DFT results

## PmCs5O4 (Pmmn, No. 59)
r²SCAN+rVV10 results
formation energy from the elements: -1.82 eV per atom

## Pt9PdRh2 (P4/mmm, No. 123)
r2SCAN results
formation energy from the elements: -0.02 eV per atom